First-principles data

Formula & Method & Remark & Reaction energy (each species adsorbed separately) [eV] \\
\hline
H transfer from adsorbed CH3CHNCH3 to the Ni/Si-terminated NiSi(010) surface (unit cell with b < a < c) to give CH3CNCH3* and H* & optB88-vdW//rev-vdW-DF2 & not checked against measurements & -0.02 \\